{"compound": "EtSH adsorbed on fluorinated α-Al2O3(0001), with 15.3 bridging F per nm²", "system": "adsorbed as the whole molecule, 0.73 per square nanometre", "method": "rev-vdW-DF2//r2SCAN+rVV10", "remark": "not checked against measurements", "adsorption energy, negative when adsorption is favourable [eV]": -0.25}
{"compound": "CO adsorbed on Si-terminated NbSi2(10-12)", "method": "RPBE//rev-vdW-DF2", "remark": "the same calculation in rev-vdW-DF2 missed its lab check", "surface binding energy of the adsorbate, E_b (negative if bound) [eV]": -1.02, "energy of formation from CH4(g), H2O(g) and H2(g) [eV]": 1.70}
{"compound": "GaMe3 adsorbed on Si(100)-(2×1), with one F on each dimer atom", "system": "adsorbed as the whole molecule, 0.85 per square nanometre", "method": "HSE06-D3//r2SCAN+rVV10", "remark": "not checked against measurements; at best metastable, as a reacted form is lower in r2SCAN+rVV10", "adsorption energy, negative when adsorption is favourable [eV]": -0.45}
{"compound": "tBuCOOH adsorbed on amorphous SiO2 with 2.1 OSiMe3 and 2.1 OH per nm²", "system": "coverage 0.69 per nm², intact", "method": "rev-vdW-DF2//r2SCAN+rVV10", "remark": "not checked against measurements; distant slab atoms move, so it may depend on the cell's size; one small patch, and a learned potential made the glass; the surface is metastable, as it has a lower form; at best metastable, as a reacted form is lower in r2SCAN+rVV10", "adsorption energy, negative when adsorption is favourable [eV]": -0.80}
{"compound": "MoO2I2 adsorbed on the Mo (110) facet", "method": "rev-vdW-DF2", "remark": "this method missed its lab check", "surface binding energy of the adsorbate, E_b (negative if bound) [eV]": -6.28, "formation energy relative to Mo(s), HI(g), H2O(g) and H2(g) [eV]": -6.85}
{"compound": "thiophene adsorbed on hydroxylated anatase TiO2(001), with 4.7 terminal OH per nm²", "system": "adsorbed as the whole molecule, 0.78 per square nanometre", "method": "rev-vdW-DF2//r2SCAN+rVV10", "remark": "not checked against measurements; the real surface's reconstruction is left out", "adsorption energy, negative when adsorption is favourable [eV]": -0.48}
{"compound": "HfI4 on bare CoSi2(111) terminated by a Si-Co-Si trilayer", "system": "adsorbed as the whole molecule, 0.91 per square nanometre", "method": "r2SCAN+rVV10", "remark": "not checked against measurements; at best metastable, as a reacted form is lower in r2SCAN+rVV10", "adsorption energy, negative when adsorption is favourable [eV]": -2.42}
{"compound": "atomic N adsorbed on clean Ir(111)", "system": "surface concentration 0.98E14 cm-2", "method": "RPBE", "remark": "the same calculation in r2SCAN+rVV10 missed its lab check", "adsorption energy, negative when adsorption is favourable [eV]": -4.92, "adsorption energy using one-half the total energy of free N2 as the zero [eV]": 0.14}
{"compound": "HCl adsorbate on the NiSi(111) slab with mixed Ni–Si termination and a pre-existing Cl adlayer of 3.5 atoms/nm²", "system": "surface cell area 1.16 nm²", "method": "rev-vdW-DF2", "remark": "this method missed its lab check on clean surfaces", "surface binding energy of the adsorbate, E_b (negative if bound) [eV]": -0.27, "change in adsorption energy relative to the clean surface (positive = weaker binding) [eV]": 0.01}
{"compound": "Mo(CO)6 adsorbate on a fluorinated m-HfO2(-111) slab, 18.3 F atoms/nm²", "system": "adsorbed as the whole molecule, 0.76 per square nanometre", "method": "RPBE-D3//r2SCAN+rVV10", "remark": "not checked against measurements; the surface is metastable, as it has a lower form; a bond of the surface opens", "adsorption energy, negative when adsorption is favourable [eV]": -0.31}
{"compound": "N2H4 on Cp-precovered Ru(0001) (1.3 Cp/nm²)", "system": "surface cell area 1.59 nm²", "method": "RPBE//rev-vdW-DF2", "remark": "the same calculation in rev-vdW-DF2 missed its lab check on clean surfaces", "surface binding energy of the adsorbate, E_b (negative if bound) [eV]": -0.53}
{"compound": "SiCl2 adsorbed on Si-terminated Mo3Si(110)", "method": "r2SCAN+rVV10//rev-vdW-DF2", "remark": "the same calculation in rev-vdW-DF2 missed its lab check", "surface binding energy of the adsorbate, E_b (negative if bound) [eV]": -2.67, "energy of formation from HCl(g), SiH4(g) and H2(g) [eV]": -2.59}
{"compound": "H2O/m-ZrO2(001) (clean surface)", "system": "adsorbed as the whole molecule, 0.93 per square nanometre", "method": "RPBE-D3//r2SCAN+rVV10", "remark": "the surface is metastable, as it has a lower form; at best metastable, as a reacted form is lower in r2SCAN+rVV10", "adsorption energy, negative when adsorption is favourable [eV]": -1.06}
{"compound": "H2S on C-type (bixbyite) In2O3(111) after fluorination to 3.4 bridging F per square nanometre", "system": "adsorbed as the whole molecule, 0.56 per square nanometre", "method": "r2SCAN+rVV10", "remark": "not checked against measurements; at best metastable, as a reacted form is lower in r2SCAN+rVV10", "adsorption energy, negative when adsorption is favourable [eV]": -0.88}
{"compound": "MeOH adsorbed on θ-TaN(0001), with a full layer of NH in the places of the next N", "system": "adsorbed as the whole molecule, 1.12 per square nanometre", "method": "r2SCAN+rVV10", "remark": "not checked against measurements; an idealized termination", "adsorption energy, negative when adsorption is favourable [eV]": -0.43}
{"compound": "tricarbonyl(1,3-cyclohexadiene)ruthenium adsorbed on bare RuO2(110)", "system": "adsorbed as the whole molecule, 0.85 per square nanometre", "method": "vdW-DF2", "remark": "the same calculation in r2SCAN+rVV10 missed its lab check; partly dissociated, with a bond stretched by over 18%", "adsorption energy, negative when adsorption is favourable [eV]": -1.42}